Calculated properties

## an O vacancy with added 2 H near the interface of amorphous Al2O3 on bixbyite In2O3(001), 1.9 Å into the amorphous Al2O3 from interface 1
HSE06 hybrid DFT results
remark: one site in one model; includes a wider rearrangement of the stack; a lower structure may be missing; the passivant doesn't stay bonded at the defect; not checked against measurements
binding energy (positive if bound) relative to 2 separate atoms of interstitial H 4.9 Å into the amorphous Al2O3 (Fermi level at the VBM of bixbyite In2O3): -0.51 eV
binding energy (positive if bound) relative to 2 separate atoms of interstitial H 4.9 Å into the amorphous Al2O3 (Fermi level at mid-gap of bixbyite In2O3): -0.51 eV
binding energy (positive if bound) relative to 2 separate atoms of interstitial H 4.9 Å into the amorphous Al2O3 (Fermi level at the CBM of bixbyite In2O3): -0.51 eV